Crystal  Symmetry  Method  Result
RbVOF4  P21/c  r²SCAN  quadrupole coupling size (V) 1.73 MHz; highest NQR line (V) 0.335 MHz; field gradient Vzz (O) 0.95 ×10²¹ V/m²; field gradient's asymmetry (O) 0.91; quadrupole coupling size (O) 0.589 MHz; highest NQR line (O) 0.158 MHz
SnMg2Cl6  P-31m  r²SCAN+rVV10  energy above hull 28 meV/atom; cohesive energy 3.53 eV/atom; density 2.89 g/cm³; formation energy with spin-orbit coupling -1.861 eV/atom